Calculations on a H_i-N_O pair in hafnia in Pca2_1, orthorhombic (charge -1, spin 1/2, on the O site with 3 Hf at a mean 2.10 Å, about C1 symmetry, nucleus: Hf with 7 O at 2.07 to 2.39 Å, 3.21 Å from the atom with the most spin) with HSE06 (remark: hardly checked against measurements for such a metal; this charge is never the stable one; the electron may be partly the host's own; the orbital term is left out, and may be large; the isotropic part lacks core polarization) yield a principal ¹⁷⁷Hf hyperfine value (smallest in size) of 2.19 MHz, a principal ¹⁷⁷Hf hyperfine value (middle in size) of -12.0 MHz and a principal ¹⁷⁷Hf hyperfine value (largest in size) of -17.1 MHz.